DFT results

FeCo2Al3 in P4/mmm by r2SCAN → reflectance (450 nm) 44 %, reflectance (550 nm) 51 %, reflectance (633 nm) 51 %, reflectance (650 nm) 50 %